Zn2LiNaRb2Se4 (C222, orthorhombic); PBEsol (remark: doubtful); hole mass (harmonic mean over directions) 1.121 m_e